Calculated properties

At the rev-vdW-DF2 level, Al(CH₃) adsorbed on RuAl(110) exposing both Al and Ru atoms shows a shortest Al–Ru bond length between adsorbate and surface of 2.47 Å, a shortest bond from adsorbate Al to surface Al of 2.85 Å, an Al–C bond length in the adsorbate of 1.96 Å and a C–H bond length in the adsorbate of 1.10 Å.